Simulation summary

Task: estimate the optB88-vdW//rev-vdW-DF2 result for the reaction CH3OH* → CH3* + OH* on Rh(211) precovered with 2.8 CH2CHCH2 per nm² (1.07 nm² cell) (remark: the same calculation in rev-vdW-DF2 missed its lab check on clean surfaces' barriers).
Answer: activation barrier from the adsorbed reactant 1.71 eV, reverse activation barrier from the separately adsorbed products 2.05 eV, energy of the transition state relative to the gas-phase reactant 1.02 eV and energy of the transition state less that on the clean surface, both relative to the gas 0.54 eV

Q: What does optB88-vdW//rev-vdW-DF2 give for cleavage of SiH2I2* into SiHI2* and H* on CsCl-structured RuSi(110) with Ru/Si termination and 5.1 preadsorbed I per nm² (lateral cell area: 0.97 nm²) (remark: the same calculation in rev-vdW-DF2 missed its lab check on clean surfaces' barriers)?
A: The activation barrier from the adsorbed reactant is 0.75 eV and the energy of the transition state relative to the gas-phase reactant is 0.14 eV.

Q: What does r2SCAN+rVV10//rev-vdW-DF2 give for the loss of one H atom from adsorbed CH3CH(CH3)OH to the Ru(0001) surface, leaving CH3C(CH3)OH* and H*, at a CO precoverage of 9.8 per nm² (lateral cell area: 1.02 nm²) (remark: the same calculation in rev-vdW-DF2 missed its lab check on clean surfaces' barriers; the barrier may be too high, as the path starts above the reactants' lowest state; the barrier may be too low, as DFT didn't follow the whole path)?
A: The activation barrier from the adsorbed reactant is 1.12 eV.

Q: What does optB88-vdW//rev-vdW-DF2 give for the splitting of adsorbed SiF2I into adsorbed SiF2 and one iodine adatom on the silicon-terminated (210) face of HfSi (axis lengths b < c < a) (remark: the same calculation in rev-vdW-DF2 missed its lab check)?
A: The activation barrier from the adsorbed reactant is 0.07 eV.

Task: estimate the rev-vdW-DF2 result for the reaction AlH3(N(CH3)3)* → AlH2(N(CH3)3)* + H* on Al-terminated Al3Ti(110) precovered with 3.6 N(CH3)2 per nm² (lateral cell area: 1.4 nm²) (remark: this method missed its lab check on clean surfaces' barriers; an adsorbed state may be short-lived; it may split as it lands; the layer rearranges into a higher form than its reference, and a lower one may exist).
Answer: activation barrier from the adsorbed reactant 0.37 eV

Q: What does rev-vdW-DF2 give for the reaction MoCp2Cl2* → MoCpCl2* + (Cp)* on Mo(110) precovered with 11.4 H per nm² (lateral cell area: 1.75 nm²) (remark: this method missed its lab check on clean surfaces' barriers; an adsorbed state may be short-lived; DFT didn't follow the whole path)?
A: The activation barrier from the adsorbed reactant is 1.31 eV.

Q: What does r2SCAN+rVV10//rev-vdW-DF2 give for the reaction C2H4* → CH2CH* + H* on Al-terminated D023-ZrAl3(110) (remark: the same calculation in rev-vdW-DF2 missed its lab check)?
A: The activation barrier from the adsorbed reactant is 1.25 eV and the energy of the transition state relative to the gas-phase reactant is 0.18 eV.

Q: What does RPBE//rev-vdW-DF2 give for dissociation of adsorbed Si2Cl6 into 2 SiCl3* on the Si-terminated (111) surface of C54-TiSi2 precovered with 1.7 C6H6 nm⁻² (lateral cell area: 1.82 nm²) (remark: only an estimate, as no saddle converged; the reactant is unbound in this method, so this means little)?
A: The activation barrier from the adsorbed reactant is 1.26 eV.